Calculated properties

Task: estimate the MS2 result for RhFeSc (Imma, orthorhombic).
Answer: net magnetic moment 0.78 μB per atom

Q: What does DFT (PBEsol) give for the point defect Al_Ga^× in Ga2InAlP4 (I-42m, tetragonal) (32-atom cell, from the pure elements)?
A: The formation energy is -0.37 eV.

Q: What does DFT-LDA give for a (0001)-oriented C40 VSi2 surface (P6422, hexagonal) (10.6 Å film) (remark: doubtful: it includes the strain energy of another functional's geometry)?
A: The surface energy is 2.53 J/m².

Q: What does DFT (PBEsol) give for a (11-20)-oriented TiZrN2 surface (P-6m2, hexagonal) (4.6 Å film)?
A: The work function is 2.99 eV.